Q: What does r²SCAN+U give for a (100) slab of triclinic FeLaCaSbO6 (P1) (outermost layer 2 O, subsurface O and, on the other side, outermost layer O, subsurface O, O and CaLaFeSb)?
A: The average surface energy is 1.37 J m⁻², the energy separation of unfilled surface states below the conduction-band bottom is 1.06 eV and the directionally averaged mean tensile surface stress f is 1.7 N/m.

Q: What does DFT-r2SCAN give for a (100) slab of cubic TaInF6 (Fm-3m) (outermost layer F, subsurface InTaF4)?
A: The surface energy γ is 0.03 J m⁻².